First-principles data

- (010) Sr₃Ga₂O₆ surface (P2₁/c, No. 14): r2SCAN γ_surf 0.69 J m⁻²
- Ba₂Ir₃O₉ (I23, No. 197), neutral Va_O center: r2SCAN vacancy-induced change in total magnetic moment 0.00 μ_B